First-principles data

Within optB88-vdW//rev-vdW-DF2, BH2 adsorbed on Ru(0001) precovered with 11.8 F per nm² (1.02 nm² cell) (remark: the same calculation in rev-vdW-DF2 missed its lab check on clean surfaces) is found to have a formation energy relative to BH3(g) and H2(g) of -0.91 eV and a change in adsorption energy relative to the clean surface (positive = weaker binding) of 1.19 eV.
Within optB88-vdW//rev-vdW-DF2, CCCHCHCCC on the (110) surface of molybdenum (remark: the same calculation in rev-vdW-DF2 missed its lab check) is found to have a formation energy relative to CH4(g) and H2(g) of 6.28 eV.
Within DD-PBE0, the interstitial N2 molecule in InGaZnO4 (amorphous, low density, 5.24 g/cm³) (void-adjacent site where it sits as molecular N2 in charge state 0, neither N bonded to a metal, EF at the CBM, relative to N2 gas) (remark: a learned potential made the glass; not checked against measurements; without dispersion; one site in one model) is found to have a charged-state formation energy (q = 0) of 0.40 eV.